{"compound": "undercoordinated Si atom with a dangling bond and bonds to one O and two Si near the dielectric-semiconductor interface in model 2 of the HfO2/SiO2/Si(001) stack", "system": "0.5 Å into the Si from interface 1, the upper (001) face of Si against SiO2, total charge -1, reaction: Si-H + H in a bond of the channel → bare Si + H2", "method": "DFT-r2SCAN", "remark": "one path at one site in one model; the bonds that change differ from those named; an end point may not be fully relaxed; the same calculation in HSE06 missed its lab check", "energy of the transition state relative to the neutral dangling bond alone, H2 in the gas and an electron at the conduction edge of Si [eV]": 1.09}